DFT results

formula; space group; system; theory; remark; result
CH3CH + O → CH2CH + OH reaction with all species adsorbed on Mo(111); -; -; optB88-vdW//rev-vdW-DF2; not checked against measurements; energy change of the surface reaction, each species adsorbed on its own 0.21 eV
the (10-14) twin boundary in WC-type WC; -; -; PBEsol; "not checked against measurements; the work of separation may be too high; may not be converged"; work of separation of the interface 6.64 J/m^2
amorphous In-Ga-Zn-O (In:Ga:Zn = 2:1:1); -; O atom (bonded to 3 In and 1 Zn at 1.97 to 2.37 Å), defect-free, quenched sample 3; r2SCAN; "such values missed their lab check; a learned potential made the glass"; "¹⁷O quadrupolar coupling constant C_Q 2.43 MHz; quadrupolar asymmetry 0.75"
process AlH2(OH)(g) + e⁻ → AlH(OH)(g) + H⁺(g) + 2e⁻; -; -; PBE0-D3(BJ)//ωB97X-D3(BJ); not checked against measurements; thermodynamic threshold (T = 0 K) 17.01 eV
a-SiO2 with a surface OH coverage of 4.1 per nm²; -; "reaction CHO2* + H2O → HCOOH + OH* at a full inhibitor layer of HCOOH (bound by HCOOH + OH* → CHO2* + H2O; 4.1 per nm²), 1.45 nm² cell, gas at 10 Pa"; transition-state theory on rev-vdW-DF2//r²SCAN+rVV10; "r2SCAN+rVV10 missed its lab check on layers' densities and losses; one patch of a glass that a learned potential made; the loss may only thin the layer; the reference surface relaxed to a lower form; the slab has a lower form"; "lg(r_net / s⁻¹) per site, competing pathways excluded, T = 150 °C 1.1; lg(r_net / s⁻¹) per site, competing pathways excluded, T = 250 °C 0.9; lg(r_net / s⁻¹) per site, competing pathways excluded, T = 350 °C 0.8; lg(r_net / s⁻¹) per site, competing pathways excluded, T = 450 °C 0.7"
GaCl3 adsorbate on a bare silicon (100) substrate, p(2×2) buckled-dimer surface; -; coverage 0.85 per nm², intact; HSE06-D3//r²SCAN+rVV10; "the same calculation in r2SCAN+rVV10 missed its lab check; partly dissociated, with a bond stretched by over 18%; counts from the monomer, though the vapour can be largely dimers; at best metastable, as a reacted form is lower in r2SCAN+rVV10"; adsorption energy, negative when adsorption is favourable -2.66 eV
Ta(N(CH3)2)4 adsorbed on N-terminated ε-TaN(10-11); -; -; rev-vdW-DF2; -; "net QTAIM charge on the adsorbate -0.23 e; adsorption-induced work function change at a coverage of one adsorbate per 1.96 nm² -0.75 eV; highest harmonic vibrational frequency of the adsorbate 3092 cm^-1"
amorphous In-Ga-Zn oxide (In:Ga:Zn = 10:1:1); -; "O atom (neighbours In at 2.07 Å (which has 5 O), In at 2.12 Å (5 O), In at 2.16 Å (5 O); 2.6 Å from the defect) at an O vacancy (charge +2; the missing O was bonded to 3 In and 1 Zn; nearest metals Zn at 2.3 Å, In at 2.3 Å, In at 2.4 Å, In at 2.7 Å and Zn at 3.1 Å), 1 eV broadening, energy scale calibrated to ZnO's measured peak"; r²SCAN with half a core hole; "such values missed their lab check; a learned potential made the glass"; "O K-edge XANES onset energy at σ = 0.25 Mb 530.40 eV; absorption-weighted mean photon energy ⟨E⟩ at the O K edge from 528 to 548 eV 538.42 eV; O K-edge XANES peak energy (peak 1 of 2) 532.4 eV; O K-edge absorption peak energy (2nd of 2 peaks) 541.7 eV"
an SnS-type monolayer of SnS; -; at +4% strain along the armchair axis with the other axis held, relaxed from a polar start; HSE06 on r²SCAN+rVV10 geometries; not checked against measurements; "VBM at Γ relative to the vacuum level above -5.255 eV; CBM energy at 0.80 of the distance from Γ to Y, referenced to the top-surface vacuum level -2.980 eV"
reaction cyclo[CH2CH2CH2CH2CH2]* → cyclo[CH2CH2CH2CH2CH]* + H* on Si-terminated C49-TiSi2(021) (axes a < c < b); -; -; RPBE//rev-vdW-DF2; -; saddle-point energy with respect to the gaseous reactant 1.85 eV
O on B's site beside Cl on N's site in free-standing monolayer h-BN; -; -; HSE06; "the same atoms are lower as another defect; depends on the cell's size; not checked against measurements"; formation energy when neutral (from O2 gas, Cl2 gas, α-B and N2 gas) 7.48 eV
β-trisilicon tetranitride; #176; substitutional carbon on the nitrogen site complexed with a missing nitrogen atom, charge -1, spin 1/2, on the N site with 3 Si at a mean 1.73 Å and the N site with 3 Si at a mean 1.74 Å, about Cs symmetry, nucleus: Si with 3 N at 1.75 to 1.77 Å, with the most spin; DD-PBE0 on HSE06 geometries; the isotropic part lacks core polarization; "isotropic hyperfine interaction with the ²⁹Si nucleus -866 MHz; anisotropic ²⁹Si hyperfine constant b (A∥ = a + 2b) -47.3 MHz"
GaN(0001) with OH on three of every four top Ga atoms and H2O on the fourth, with adsorbed HF; -; coverage 0.95 per nm², intact; rev-vdW-DF2//r²SCAN+rVV10; "not checked against measurements; the slab has an unscreened polarization field; the surface is metastable, as it has a lower form"; adsorption energy, negative when adsorption is favourable -0.90 eV
gaseous AsH2(CF3); -; name: (trifluoromethyl)arsine; CCSD(T)//ωB97X-D3(BJ); -; "IE_v 10.93 eV; adiabatic ionization potential 10.11 eV"
Re lattice-matched in-plane to an W(110) substrate; -; -; r²SCAN+rVV10; this method missed its lab check on wetting; "layer 1 addition energy per atom, relative to the equilibrium bulk metal (negative: wets) -0.02 eV; formation energy per atom of monolayer 2 relative to the unstrained bulk metal 0.19 eV; formation energy per atom of monolayer 3 relative to the unstrained bulk metal 0.22 eV; Δγ = (EML/sub − E_sub − N E_bulk)/A -0.04 J/m^2; mean adatom binding energy in the first ML, gas-phase atom reference (positive = bound) 7.98 eV; energy per atom to bury the first monolayer beneath the top substrate layer 0.26 eV"
baddeleyite-type hafnium(IV) oxide; -; substitutional boron on the hafnium site, charge +1, spin 1, about C1 symmetry, nucleus: O with 3 Hf at 2.21 to 2.28 Å and 2 O at 2.51 to 2.53 Å, with the most spin; PBEsol on HSE06 geometries; a lower, rearranged state exists; "¹⁷O A_iso -11.9 MHz; axial component of the ¹⁷O hyperfine tensor, (A∥ − A_iso)/2 -40.7 MHz; electric quadrupole interaction constant eQV_zz/h of O-17 -8.41 MHz; Voronoi spin population of the atom 0.557 electrons"
reduced-density amorphous InGaZnO4 (ρ = 5.53 g cm⁻³); -; "In atom (with a share of the trapped electrons; neighbours O at 2.10, 2.36, 2.55 and 2.60 Å; nearest metal In at 3.32 Å; 1.81 Å from the defect) at an O vacancy (charge 0; the missing O was bonded to 3 In; nearest metals In at 1.8 Å, In at 2.3 Å, In at 2.3 Å, Ga at 3.6 Å and Zn at 3.6 Å)"; HSE06 ΔSCF on r²SCAN geometries; "not checked against measurements; a learned potential made the glass"; In 3d binding energy relative to the average for indium in the defect-free film -0.77 eV
gas-phase reaction Zn(acac)2(NHMe2) → Zn(acac)2 + HNMe2; -; acac: acetylacetonato; PBE0-D3(BJ); not checked against measurements; "bond dissociation enthalpy, ΔH_298 48.4 kJ/mol; reaction entropy at a temperature of 298 K and a pressure of 1 bar 147 J/(mol K)"
CH2C(CH2)N(ads) → CH2CN(ads) + CH2(ads) on mixed-terminated (Ni/Si) NiSi(111); -; -; harmonic transition-state theory on rev-vdW-DF2; "this method missed its lab check on barriers; the surface itself rearranges"; "log10(kf/s⁻¹) at 200 °C -6.8; log10(kf/s⁻¹) at 300 °C -3.3; log10(kf/s⁻¹) at 400 °C -0.8; base-10 logarithm of the per-site reverse rate constant in s⁻¹ at 300 °C and unit coverages -1.6"
a-Al2O3 with a surface OH coverage of 7.2 per nm²; -; "reaction [C3H4F3S]* + MoCl5 → Cl* + [C3H4F3S]MoCl4 at a full inhibitor layer of CF3C2H4SH (bound by CF3C2H4SH + OH* → C3H4SF3* + H2O; 2.7 per nm²), less one molecule per cell,, 1.11 nm² cell"; r²SCAN+rVV10; "not checked against measurements; from a constrained structure, not a true saddle; one patch of a glass that a learned potential made; the products lie above the transition state; the slab has a lower form"; transition-state energy relative to the separated reactants -1.38 eV
adsorbate-free Ru(0001); -; "Mo atom (in ClMoO2; bonded to 2 O and Cl, and to Ru of the surface) of the adsorbed product of the step MoO2Cl2 → MoO2Cl* + Cl*, coverage 0.99 per nm²"; r²SCAN ΔSCF on r²SCAN+rVV10 geometries; "not checked against measurements; the product may have lower forms; less sure for a transition metal in a compound"; "work-function-corrected Mo 3d5/2 BE shift (adsorbate-free surface Φ added) relative to Mo coordinated by 2 O and 2 Cl in gas-phase MoO2Cl2 -5.16 eV; Mo 3d5/2 core-level shift in the initial-state approximation, referenced to Mo with 2 O and 2 Cl bonded neighbors in gaseous MoO2Cl2, with the pre-adsorption work function added -1.35 eV; final-state (screening) part of the Mo 3d5/2 shift (relative to Mo bonded to 2 O and 2 Cl in gaseous MoO2Cl2, after adding the adsorbate-free surface's work function) -3.81 eV"
t-Hf0.5Zr0.5O2:Gd (P42/nmc) with 6.25% Gd on the cation sublattice and 1.56% charge-compensating V_O on the O sublattice; -; clamped to the polar phase's (001) plane at +3% biaxial strain, in its own lowest orientation, one quasi-random Hf15Zr15Gd2O63 cell; LDA; "not checked against measurements; the tetragonal cell is distorted, and is tetragonal only on average"; "shortest lattice parameter of the pseudocubic cell 4.967 angstrom; pseudocubic lattice parameter bpc, with apc ≤ bpc ≤ cpc 5.166 angstrom; largest of the three pseudocubic cell lengths 5.369 angstrom"
pre-reactive complex for the protonolysis reaction TaF5 + H2O2 → Ta(OOH)F4 + HF in the gas phase; -; singlet; PBE0-D3(BJ)//ωB97X-D3(BJ); not checked against measurements; enthalpy relative to the separated reactants at 298 K -73.8 kJ/mol
amorphous Ga-Zn oxide (Ga:Zn = 1:2); -; "Zn atom (neighbours O at 1.96, 1.98, 1.99 and 2.20 Å; nearest metal Zn at 2.87 Å; 1.9 Å from the defect) at an O vacancy (charge +1; the missing O was bonded to 1 Ga and 2 Zn; nearest metals Ga at 1.7 Å, Zn at 1.9 Å, Zn at 2.3 Å, Ga at 3.0 Å and Ga at 3.5 Å)"; r2SCAN; "a learned potential made the glass; this form is never the stable one in HSE06"; "spin-up minus spin-down s-electron count in the atomic PAW sphere 0.020 electrons; p contribution to the atom's net spin in its projector augmented-wave (PAW) sphere 0.026 electrons; d contribution to the atomic spin moment inside the PAW sphere 0.012 electrons"
Au; Fm-3m; free-standing 0.44 nm thick (110) film, 3 atomic layers, 300 K, current along [001]; RPBE on rescaled r²SCAN geometries; not checked against measurements; "Sharvin conductance per width GSh/W at a Fermi-level offset of -0.2 eV 4.55 G₀/nm; Sharvin conductance per width GSh/W at a Fermi-level offset of -0.1 eV 4.79 G₀/nm; Sharvin conductance per width GSh/W at a Fermi-level offset of +0.1 eV 5.06 G₀/nm; Sharvin conductance per width GSh/W at a Fermi-level offset of +0.2 eV 5.12 G₀/nm"
perovskite SrTiO3 with 1 Zr for Ti in 4 formula units; -; (110) film at +2% biaxial strain, space group P1, pseudocubic axes a ≤ b; r²SCAN+rVV10; "not checked against measurements; for one orientation of the dopants; the cell is polar, so this may be a frozen ferroelectric's response; omits the quantum motion that keeps real SrTiO3 non-polar; includes local shifts around the defects"; polarization estimated from nominal ionic charges 16.6 μC/cm2
gaseous RuI2(CO)3⁺; -; rearranged, cation of: tricarbonyldiiodoruthenium; ωB97M-V//ωB97X-D3(BJ); -; 2S+1 (ground state) 2
rhombohedral lanthanum aluminium oxide; #167; missing oxygen atom complexed with a missing oxygen atom, in its lowest form at each charge; r2SCAN; "rough, as the host's stress is far from linear; a doubtful electronic state; not checked against measurements"; "V_rel (q = +2, EF = VBM) -0.2 Å^3; relaxation volume in charge state +2 with the Fermi level at the conduction band minimum -2.1 Å^3; dE_f/dε_∥ ((001) biaxial strain, tension positive, charge state +2, EF = E_VBM) 34 meV/%; strain sensitivity of the defect formation energy under [100] uniaxial tensile stress, signed minimum over orientations (q = +2, Fermi level at VBM) -24 meV/%; max. dE_f/dε over orientations (uniaxial stress ∥ [100], tensile ε > 0, q = +2, EF = E_VBM) 45 meV/%"
S-adsorbed Cu(111) (θ = 6.1 S/nm², initially adsorbate-free surface); -; 0.66 nm² cell; r²SCAN+rVV10; -; back-bond scission count per cell 0.0
gadolinium-doped AlN, hexagonal BN-like polymorph with planarity enforced, 8.33% cation-site doping; -; clamped to the wurtzite phase's (0001) plane at +1% biaxial strain, one quasi-random Al44Gd4N48 cell; r²SCAN+rVV10; -; "volume/cation 19.95 Å^3; c/a 1.405; mean of the two in-plane normal stresses (positive in tension) -23.2 GPa"
gaseous Ta(NMe2)2⁺; -; singlet, cation of: bis(dimethylamido)tantalum; ωB97X-D3(BJ); a ground state's spin is unsure; "Hirshfeld charge q(Ta) 0.66 e; Hirshfeld charge per dimethylamido ligand 0.17 e"
gas-phase dissociative ionization e⁻ + TeMe(SiH3) → Te(SiH3) + CH3⁺ + 2 e⁻; -; -; B2GP-PLYP-D3(BJ)//ωB97X-D3(BJ); not checked against measurements; thermodynamic threshold (T = 0 K) 11.91 eV